First-principles data

formula, symmetry, theory, result, experiment
RbBi2Br7, P-1, HSE06, calculated smallest direct gap 3.74 eV, -
YSbOS2, P4/nmm, HSE06, calculated smallest direct gap 0.20 eV; calculated E_gap with SO coupling 0.09 eV, -
BaIn2Sb4, Pnma, HSE06, calculated smallest direct gap 0.64 eV; calculated E_gap with SO coupling 0.48 eV, band gap 0.1 eV (approximate)
In2Te2S, Imm2, HSE06, calculated smallest direct gap 1.87 eV; calculated E_gap with SO coupling 1.67 eV, -